transition-state theory on rev-vdW-DF2//r²SCAN+rVV10 gives the reaction Mo(CO)6 → Mo(CO)5* + CO* at a full inhibitor layer of 2,2,6,6-tetramethyl-3,5-heptanedione (enol) (bound by Hthd → C11H19O2* + ½ H2; 1.7 per nm²) on clean TiN(100) (1.78 nm² periodic slab, gas held at 10 Pa) (remark: not checked against measurements; an unconfirmed saddle; its electronic state is in doubt; the product can fall back, so it assumes a further step that takes 1 s; with estimated vibrations) a log10 of the net turnover frequency in s⁻¹ at 150 °C, neglecting competing reactions of -19.3, a log10 of the net turnover frequency in s⁻¹ at 250 °C, neglecting competing reactions of -18.6 and a log10 of the net turnover frequency in s⁻¹ at 350 °C, neglecting competing reactions of -18.1.
transition-state theory on HSE06-D3(BJ)//r²SCAN+rVV10 predicts that the reaction O-H* + Ru(tmm)(CO)3 → O-Ru(CO)3(tmm·H)* (Ru(tmm)(CO)3 = tricarbonyl(trimethylenemethane)ruthenium) at a full inhibitor layer of (dimethylamino)trimethylsilane (bound by SiMe3(NMe2) + H* → SiC3H9* + C2H7N; 2.8 per nm²), less one molecule per cell, on wurtzite CoO(0001) with 5.7 bridging OH per nm² (a model of cobalt's native oxide) (1.40 nm² cell, gas at 10 Pa) (remark: not checked against measurements; the product can fall back, so it assumes a further step that takes 1 s; with estimated vibrations) has a log10 of the net turnover frequency in s⁻¹ at 150 °C, neglecting competing reactions of -24.6, a log10 of the net turnover frequency in s⁻¹ at 250 °C, neglecting competing reactions of -22.5 and a log10 of the net turnover frequency in s⁻¹ at 350 °C, neglecting competing reactions of -21.1.
transition-state theory on rev-vdW-DF2//r²SCAN+rVV10 gives the reaction O-H* + HfCp(OMe)3 → O-Hf(C5H5)(OMe)2* + MeOH (HfCp(OMe)3 = (cyclopentadienyl)trimethoxohafnium) at a full inhibitor layer of aniline (bound by aniline + OH* → C6H6N* + H2O; 4.2 per nm²), less one molecule per cell, on amorphous HfO2 film surface with an areal OH density of 6.7/nm² (1.19 nm² periodic slab, gas held at 10 Pa) (remark: not checked against measurements; from a constrained structure, not a true saddle; one patch of a glass that a learned potential made; the top may be a constrained point on the way into the layer; with estimated vibrations) a log10 of the net turnover frequency in s⁻¹ at 150 °C, neglecting competing reactions of -4.8, a log10 of the net turnover frequency in s⁻¹ at 250 °C, neglecting competing reactions of -5.8 and a log10 of the net turnover frequency in s⁻¹ at 350 °C, neglecting competing reactions of -6.4.
transition-state theory on rev-vdW-DF2//r²SCAN+rVV10 predicts that the reaction C5H14NSi* → CH2* + C4H12NSi* at a full inhibitor layer of (dimethylamino)trimethylsilane (bound by SiMe3(NMe2) → SiC5H14N* + ½ H2; 2.0 per nm²) on bare W(110) (1.48 nm² cell) (remark: r2SCAN+rVV10 missed its lab check on layers' densities and losses; faster ways of decomposing weren't searched; the product can fall back, so it assumes a further step that takes 1 s; the products may lie far above their lowest places; with estimated vibrations) has a log10 of the net turnover frequency in s⁻¹ at 150 °C, neglecting competing reactions of 2.3, a log10 of the net turnover frequency in s⁻¹ at 250 °C, neglecting competing reactions of 1.7, a log10 of the net turnover frequency in s⁻¹ at 350 °C, neglecting competing reactions of 1.3 and a log10 of the net turnover frequency in s⁻¹ at 450 °C, neglecting competing reactions of 0.9.
transition-state theory on HSE06-D3(BJ)//r²SCAN+rVV10 predicts that the reaction N-H* + HfCp(NMe2)3 → N-Hf(NMe2)3* + CpH (HfCp(NMe2)3 = (cyclopentadienyl)tris(dimethylamido)hafnium) on amorphous Si3N4 with 4.3 NH2 and 4.3 NH per nm² (1.16 nm² cell, gas at 10 Pa) (remark: r2SCAN+rVV10 missed its lab check on sticking probabilities; a lower, reacted state exists; crowded by its periodic images; its edge-sharing tetrahedra may be unusually reactive; one patch of a glass that a learned potential made; the slab has a lower form; with estimated vibrations) has a log10 of the net turnover frequency in s⁻¹ at 150 °C, neglecting competing reactions of -4.9, a log10 of the net turnover frequency in s⁻¹ at 250 °C, neglecting competing reactions of -4.8, a log10 of the net turnover frequency in s⁻¹ at 350 °C, neglecting competing reactions of -4.7 and a log10 of the net turnover frequency in s⁻¹ at 450 °C, neglecting competing reactions of -4.6.
transition-state theory on ωB97M-V//r²SCAN+rVV10 predicts that the reaction O-[C10H23Si]* + MoO2Cl2 → O-MoOCl2(O[C10H23Si])* at a full inhibitor layer of (dimethylamino)dimethyl(octyl)silane (bound by SiMe2(nOct)(NMe2) + H* → SiC10H23* + C2H7N; 2.7 per nm²), less one molecule per cell, on amorphous Al2O3 with 7.2 OH per nm² (1.11 nm² cell, gas at 10 Pa) (remark: not checked against measurements; one patch of a glass that a learned potential made; the product can fall back, so it assumes a further step that takes 1 s; the slab has a lower form; with estimated vibrations) has a log10 of the net turnover frequency in s⁻¹ at 250 °C, neglecting competing reactions of -7.8, a log10 of the net turnover frequency in s⁻¹ at 400 °C, neglecting competing reactions of -9.3 and a log10 of the net turnover frequency in s⁻¹ at 550 °C, neglecting competing reactions of -10.4.
transition-state theory on r²SCAN+rVV10 predicts that the reaction Hf(NMe2)4 → C8H23HfN4* + H* (by C-H scission; Hf(NMe2)4 = tetrakis(dimethylamido)hafnium) at a full inhibitor layer of butyltrihydroxysilane (bound by Si(nBu)(OH)3 → SiC4H11O3* + ½ H2; 5.1 per nm²) on Ru(0001) (clean surface) (1.57 nm² periodic slab, gas held at 10 Pa) (remark: not checked against measurements; from a constrained structure, not a true saddle; the final products' energy is unknown; with estimated vibrations) has a log10 of the net turnover frequency in s⁻¹ at 150 °C, neglecting competing reactions of -73.7, a log10 of the net turnover frequency in s⁻¹ at 250 °C, neglecting competing reactions of -60.9 and a log10 of the net turnover frequency in s⁻¹ at 350 °C, neglecting competing reactions of -52.2.
transition-state theory on r²SCAN+rVV10 predicts that the reaction MoCl5 → MoCl5* (between the inhibitors) at a full inhibitor layer of butanethiol (bound by BuSH → C4H9S* + ½ H2; 5.6 per nm²), less one molecule per cell, on Cu(110) (clean surface) (1.08 nm² periodic slab, gas held at 10 Pa) (remark: not checked against measurements; from a constrained structure, not a true saddle; the adsorbed precursor is ionized, so this holds only at about one per cell; the inhibitors move aside, over an unknown barrier; the top may be a constrained point on the way into the layer; with estimated vibrations) has a log10 of the net turnover frequency in s⁻¹ at 250 °C, neglecting competing reactions of 4.1, a log10 of the net turnover frequency in s⁻¹ at 400 °C, neglecting competing reactions of 4.1 and a log10 of the net turnover frequency in s⁻¹ at 550 °C, neglecting competing reactions of 4.0.